Simulation summary

[DFT (r2SCAN)] AgCuNiSn [P21/m]: lattice constant a = 5.347 Å, b-axis length = 4.345 Å, lattice constant c = 5.530 Å
[DFT (LDA)] In₂MgO₆Si [I4/m, #87]: volume = 10 Å³ per atom
[HLE16] BMgO₃Rb [P2₁3, #198]: calculated largest energy gap near the Fermi level = 6.623 eV, calculated HOMO-LUMO energy gap ΔEHL = 6.623 eV
[hybrid DFT (HSE06)] GaHf₄Pd [P4/mcc, #124], Au replacing Pd, 1 out of 4 (remark: doubtful: it includes the strain energy of another functional's geometry): ΔE_sub = 0.6 eV